First-principles data

Ni(CH2CHCH2)2* on CH3-precovered Ni-terminated δ-Ni2Si(100) (cell axes ordered b < a < c, 6.7 CH3 per nm²), 1.05 nm² of surface per periodic cell by optB88-vdW//rev-vdW-DF2 (remark: a rough estimate, and no saddle; the path's top lies elsewhere) -> E_barrier for adlayer penetration, from the gas phase 0.91 eV
Ir(Me-amd)(CO)2 adsorbed on Ir(111) precovered with 6.2 CH3 per nm², 1.61 nm² cell, Me-amd: N,N'-dimethylacetamidinate by rev-vdW-DF2 (remark: a rough estimate, and no saddle) -> E_barrier for adlayer penetration, from the gas phase 0.40 eV
Al(CH3)3 on Mo(321) with 3.6 preadsorbed N(CH3)2 per nm², 1.11 nm² of surface per periodic cell by optB88-vdW//rev-vdW-DF2 (remark: a rough estimate, and no saddle) -> E_barrier for adlayer penetration, from the gas phase 0.43 eV
H2 adsorbed on the I-precovered (7.5 nm⁻²), Al/Ni-terminated NiAl(110) surface, 0.94 nm² of surface per periodic cell by RPBE//rev-vdW-DF2 (remark: a rough estimate, and no saddle) -> E_barrier for adlayer penetration, from the gas phase 1.13 eV
Si2H6 adsorbed on Si-terminated NbSi2(10-12) precovered with 3.9 N(CH3)2 per nm², 1.53 nm² cell by optB88-vdW//rev-vdW-DF2 (remark: a rough estimate, and no saddle) -> E_barrier for adlayer penetration, from the gas phase 0.04 eV
SiH3CH3 adsorbed on the N(CH3)2-precovered Si-terminated TaSi2(10-12) surface (3.9 N(CH3)2/nm²), 1.53 nm² of surface per periodic cell by optB88-vdW//rev-vdW-DF2 (remark: a rough estimate, and no saddle) -> E_barrier for adlayer penetration, from the gas phase 0.14 eV